Simulation summary

## Ni8VW (Pmmm), 1 + 1 superlattice
r2SCAN meta-GGA results
mean distance from W to its 12 nearest neighbours: 2.551 Å